Computed values

DFT (LDA) run on BiMoN2 (R-3m) (remark: doubtful: it includes the strain energy of another functional's geometry) finished: formation energy from the elements = -0.19 eV/atom